ωB97M-V//r2SCAN+rVV10 gives tetrakis(dimethylamido)hafnium adsorbed on a full inhibitor layer of isopropanol (bound by iPrOH + OH* → C3H7O* + H2O; 5.0 per nm²), less one molecule per cell, on amorphous HfO2 surface bearing 6.7 OH groups per nm² (1.19 nm² cell) (remark: not checked against measurements; one patch of a glass that a learned potential made) an adsorption energy of the intact molecule, negative when bound of -0.81 eV.